First-principles data

compound, case, theory, remark, ⁷¹Ga C_Q [MHz], electric-field-gradient (EFG) asymmetry η
InGaZnO₄ with an amorphous structure, "Ga atom (bonded to 5 O at 1.86 to 2.00 Å), defect-free, quenched sample 5", r²SCAN, such values missed their lab check; a learned potential made the glass, 24.6, 0.08